Calculated properties

Sc2RuPd (Fm-3m, #225) by optB86b-vdW -> cell volume per atom 16.8 Å³ per atom